DFT results

We ran r2SCAN+rVV10 on the reaction [C8H17O3P]H* + MoCl5 → [C8H17O3P]MoCl4* + HCl at a full inhibitor layer of octylphosphonic acid (bound by OctPO3H2 + NH2* → PC8H18O3* + NH3; 4.3 per nm²), less one molecule per cell, on a-Si3N4 with an areal density of 4.3 per nm² for NH2 and 4.3 per nm² for NH (1.16 nm² surface unit cell) (remark: an unconfirmed saddle; one patch of a glass that a learned potential made; the reference layer relaxed to a lower form; the slab has a lower form) and found that its d(H–Cl) of the reacting pair at the TS is 1.41 angstrom, its d(Mo–O) of the reacting pair at the TS is 2.11 angstrom, its d(O–H) of the reacting pair at the TS is 1.49 angstrom and its d(Mo–Cl) of the reacting pair at the TS is 2.55 angstrom.
We ran DFT-r2SCAN on a defect pair of the F interstitial and substitutional Sb in diamond cubic Si (lowest-energy configuration for each charge state) and found that its lowest eigenvalue of the elastic dipole tensor in charge state 0 (positive for lattice expansion) is 11.5 eV, its intermediate principal elastic dipole component, charge 0 (sign convention: positive = expansive) is 11.8 eV and its elastic dipole tensor, max. principal value (q = 0, > 0 for expansion) is 11.8 eV.
We ran r2SCAN+rVV10 on the reaction Ru(tmm)(CO)3 → Ru(tmm)(CO)2* + CO (Ru(tmm)(CO)3 = tricarbonyl(trimethylenemethane)ruthenium) at a full inhibitor layer of acetic acid (bound by AcOH + OH* → C2H3O2* + H2O; 4.1 per nm²), less one molecule per cell, on amorphous MoO3 with 4.1 OH per nm² (a model of molybdenum's native oxide) (1.46 nm² cell) (remark: not checked against measurements; a structure isn't fully relaxed; from a constrained structure, not a true saddle; one patch of a glass that a learned potential made; the reference layer relaxed to a lower form) and found that its apparent activation energy relative to the separated reactants is 1.21 eV, its activation energy Ea referenced to the adsorbed state is 1.78 eV and its increase in TS energy caused by the inhibitor, relative to the uninhibited surface, each at its best site is 0.05 eV.
We ran LAK on r2SCAN geometries on a Ga atom (bonded to 4 O at 1.80 to 1.91 Å) in a-InGaZnO (In:Ga:Zn = 3:2:1) (quenched, defect-free, sample ID 2) (remark: such values missed their lab check; a learned potential made the glass) and found that its ⁷¹Ga C_Q is -20.8 MHz.
When ethanethiol adsorbed on amorphous HfO2 with 6.7 OH per nm² (1.19 nm² cell) is calculated with transition-state theory on rev-vdW-DF2//r2SCAN+rVV10 (remark: not checked against measurements; one patch of a glass that a learned potential made), the Arrhenius activation energy of molecular desorption at 250 °C is 0.70 eV, the 150 °C rate constant for desorption as the intact molecule, as log10(k/s⁻¹) is 8.6, the 250 °C rate constant for desorption as the intact molecule, as log10(k/s⁻¹) is 10.2, the 350 °C rate constant for desorption as the intact molecule, as log10(k/s⁻¹) is 11.2 and the 450 °C rate constant for desorption as the intact molecule, as log10(k/s⁻¹) is 12.0.
When substitutional Pb on the Ga site in wurtzite GaN (P6_3mc) (spin-polarized, total moment 1 μB at charge state 0 and 0 μB at charge state -1) is calculated with DD-r2SCAN, the (0/-) defect level above the top of the valence band is 3.34 eV and the (0/-) defect level below the bottom of the conduction band is 0.35 eV.
We ran r2SCAN+rVV10 on a Si atom (bonded to 4 O) of intact adsorbed Si(OEt)4 on pristine α-Al2O3(0001) (0.73 nm⁻² coverage) and found that its distance from Si to its nearest bonded O neighbour is 1.61 angstrom, its longest Si–O bond length is 1.68 angstrom and its perpendicular height above the outermost heavy atom of the adsorbate-free substrate is 3.4 angstrom.
When an O atom (bonded to 2 In and 1 Ga; 3.44 Å from the defect) at an O vacancy (charge +2; the missing O was bonded to 1 In and 3 Zn; nearest metals Zn at 2.2 Å, In at 2.3 Å, Zn at 2.5 Å, Zn at 2.5 Å and Zn at 3.4 Å) in a-InGaZnO (In:Ga:Zn = 3:1:2) is calculated with DFT-r2SCAN (remark: not checked against measurements; a learned potential made the glass; without the cell's charged background, about 0.2 eV higher per unit of positive charge; with the core hole its sign may differ), the initial-state O 1s binding energy relative to the average for oxygen in the defect-free film is 0.41 eV and the ΔEB(O 1s, initial state) with respect to the same site in the defect-free cell is 0.43 eV.
When interstitial Si in NiSi (Pnma) (having pushed one Ni off its site) is calculated with PBEsol + dilute-defect thermodynamics (remark: not checked against measurements), the low-T effective defect formation energy, E_f^eff, for the on-stoichiometry crystal is 3.03 eV.
When nitrogen incorporated in place of oxygen in the amorphous InGaZnO4 network (Fermi level at Ec, reference states 1/2 N2 and 1/2 O2, first shell of the O site before defect formation: Ga 1.89 Å, Zn 2.07 Å, In 2.13 Å, Zn 2.15 Å) is calculated with DFT-r2SCAN (remark: a learned potential made the glass; not checked against measurements, and a related check on crystals missed; one site in one model), the energy required to form the defect in charge state +1 is 5.21 eV and the energy required to form the defect in charge state -1 is 4.23 eV.
We ran PBEsol on r2SCAN+rVV10 geometries on a shorted parallel-plate capacitor made of (0001)-oriented WZ ZnO and (111)-oriented, niobium-terminated NbN electrodes (film with 8 cation planes, rocksalt NbN coherently strained to it, no domain walls) (remark: the same calculation in HSE06 missed its lab check; an interface reacted; carriers spilled into the film in r2SCAN+rVV10, so barriers and fields reflect a pinned band edge, not the interface) and found that its n-type SBH (polarization away from the interface) is -1.04 eV, its electron Schottky barrier height with polarization pointing toward the interface is -0.34 eV, its Schottky barrier for holes ΦBp (P away from the contact) is 1.75 eV and its hole barrier Φh at the interface with positive bound polarization charge is 1.05 eV.
We ran PW6B95-D3(BJ)//ωB97X-D3(BJ) on the gas-phase reaction HfCpCl3 + Si(OCH3)(OSiH3)3 → Hf(OSi(OSiH3)3)CpCl2 + CH3Cl (second reactant: a molecular model of a methoxy group; surface modeled: silica) (remark: not checked against measurements) and found that its enthalpic barrier at 298 K from infinitely separated reactants along the singlet reaction path is 164.2 kJ mol⁻¹.
We ran ωB97M-V/SMD//B3LYP-D4 with no outer waters on the aqueous species Al(C7H3NO4)(H2O)3⁺ (octahedral, singlet, ligand bound by 2 carboxyl O and 1 ring N; ligand, in any protonation state: dipicolinate) and found that its Al–ligand Wiberg bond order (carboxyl O donor) is 0.41, its Wiberg bond index between Al and the ring N of the ligand is 0.34, its smallest Al–O(water) Wiberg bond index (WBI) is 0.36 and its largest Al–O(water) Wiberg bond index is 0.38.
We ran r2SCAN+rVV10//rev-vdW-DF2 on BO adsorbed on the Si-terminated CoSi2(111) surface (remark: the same calculation in rev-vdW-DF2 missed its lab check) and found that its formation energy referenced to gas-phase BH3, H2O and H2 is -1.84 eV.
We ran ωB97M-V/SMD//B3LYP-D4 on the aqueous cleavage of the Zn-O bond of Zn(OH)(H2O)2-OZn(OH)(H2O)2 (a cluster model of an oxide of In, Ga, Zn or Sn, such as IGZO or ITO) by F⁻ (3 further explicit waters, etchant at 1 mol/L, a path on which the metal first binds the new group) (remark: this method missed its lab check; the change with temperature is unreliable; the metal has fewer neighbors than in many solids, so may react far more easily than its film; the metal may hold too few waters; ωB97M-V's barriers on metals are below measured ones; forms with a further bridge, which can be much lower, were left out) and found that its Δ‡G at 80 °C (greatest increase from the reactants or any preceding local minimum) is 39.5 kJ mol⁻¹ and its base-10 logarithm of the per-bond Eyring rate in s⁻¹ at 80 °C and an etchant concentration of 1 mol L⁻¹ is 7.0.
We ran r2SCAN+rVV10 on rock-salt MgO with 2 Be for Mg in 16 formula units (one quasi-random cell, (111) film clamped to the lattice of TiN, space group P1) (remark: not checked against measurements) and found that its effective number of neighbours coordinating magnesium is 5.8, its maximum displacement of magnesium atoms from their ideal sites is 0.14 angstrom and its maximum displacement of oxygen atoms from their ideal sites is 0.21 angstrom.
When the reaction [C4H7O]* + Hf(NEtMe)4 → NEtMe* + [C4H7O]Hf(NEtMe)3* (Hf(NEtMe)4 = tetrakis(ethylmethylamido)hafnium) at a full inhibitor layer of butanal (bound by butanal → C4H7O* + ½ H2; 3.8 per nm²) on pristine Ru(0001) (surface cell area 1.57 nm², p = 10 Pa) is calculated with transition-state theory on rev-vdW-DF2//r2SCAN+rVV10 (remark: not checked against measurements; from a constrained structure, not a true saddle; with estimated vibrations), the log10 of the surface reaction rate constant relative to the adsorbed state, k in s⁻¹, T = 250 °C is -9.3.
When Rh(CH2CCH2)(CO)2 dissociation into Rh(CO)2 and CH2CCH2 on the Si-terminated (011) surface of MnP-type RhSi (lattice axes b < a < c) is calculated with r2SCAN+rVV10//rev-vdW-DF2 (remark: this method puts whole depositions too far uphill), the ΔEr (each adsorbed species calculated separately) is 0.12 eV.
When an unsupported 6-cation-layer (100) slab cleaved from ferroelectric o-HfO2 (Pca21) (polar axis c, 1×2 cell, bare, doped with 1 Ti for Hf per 51 Å² cell, dopants in the second cation layer) is calculated with LDA on r2SCAN+rVV10 geometries (remark: not checked against measurements), the solution energy E_sol referenced to rutile-phase TiO2 and monoclinic HfO2 is 0.089 eV per Ti and the change in vacuum-level discontinuity on dopant incorporation (surface near the dopants minus remote surface) is -0.02 eV.
We ran B2GP-PLYP-D3(BJ)//ωB97X-D3(BJ) on the Nb(NH2)2⁻ + NH2 channel of dissociative attachment to Nb(NH2)3 in the gas phase (remark: not checked against measurements; spin-contaminated) and found that its reaction threshold energy from thermochemistry at 0 K is 3.59 eV.
We ran r2SCAN on r2SCAN+rVV10 geometries on a surface F atom (bonded to Al; 0.1 Å below the adsorbate-free surface's top heavy atom; one of 2 alike) beside reacted HCl (split into Cl (on Al) and H (on F)) on AlN(0001) with a 3:4 ratio of adsorbed F to top-layer Al (1.00 nm⁻² coverage) (remark: the slab has an unscreened polarization field; other products may be lower) and found that its initial-state Bader charge of F (no core hole) is -0.86 e and its Q_Bader of F (final state, incl. core-hole charge) is -0.01 e.
We ran ωB97M-V/SMD//B3LYP-D4 with no outer waters on the substitution step from [TaO(OH)4(H2O)]⁻ to [TaO(H3SiO4)(OH)3(H2O)]⁻ in water (H4SiO4 consumed, H2O released) (ligand, in any protonation state: silicate) (remark: not checked against measurements, and ωB97M-V/SMD's mean absolute error on binding constants is 8.1 log units) and found that its log Keq at 25 °C is 4.6 and its standard Gibbs free energy change for the reaction at 25 °C is -26.4 kJ mol⁻¹.
We ran r2SCAN+rVV10 on an isolated MgO(110) slab of 10 cation planes built from the B1 (Fm-3m) phase ((2×2) cell, 2 NH3(ads)/50 Å² on each side) (remark: not checked against measurements) and found that its σ_surf along the 5.92 Å cell vector (tension-positive convention) is -2.80 N/m, its surface stress in the in-plane direction orthogonal to the 5.92 Å edge of the surface cell (positive values tensile) is 0.48 N/m and its absolute in-plane shear surface stress parallel to the 5.92 Å cell edge is 0.00 N/m.
When HfCl4 adsorbed on amorphous Ta2O5 surface with an OH density of 4.7 nm⁻² (1.27 nm² surface unit cell) is calculated with ωB97M-V//r2SCAN+rVV10 (remark: not checked against measurements; one patch of a glass that a learned potential made; the slab has a lower form), the adsorption energy of the intact molecule, negative when bound is -2.36 eV.